Computed values

Calculations on a (120)-oriented tetragonal Nb5Te4 surface [No. 87] with DFT-PBEsol (remark: perhaps lowered by a distortion) yield a γ_surf of 0.61 J/m2.
With DFT-r2SCAN, we obtain for a (01-15)-oriented rhombohedral LaScO3 surface [No. 167] a γ_surf of 1.36 J/m2.
With r²SCAN+D4, we obtain for a (11-20)-oriented rhombohedral YInSe3 surface [No. 160] a γ_surf of 0.71 J/m2.
With r²SCAN+rVV10, we obtain for the (001) surface of LiScSb [P4/nmm] a γ_surf of 0.90 J/m2.
Calculations on a (0001)-oriented rhombohedral HfCl surface [No. 166] with DFT-r2SCAN yield a γ_surf of 0.03 J/m2.
Calculations on the (111) surface of Ca12Be17O29 [F-43m] with DFT-r2SCAN yield a γ_surf of 0.89 J/m2.
Calculations on a (0001)-oriented alpha-K2CO3 surface with DFT-r2SCAN (remark: may be polar) yield a γ_surf of 0.64 J/m2.
Calculations on a (10-12)-oriented hexagonal TiMoN2 surface [No. 194] with DFT-r2SCAN yield a γ_surf of 2.31 J/m2.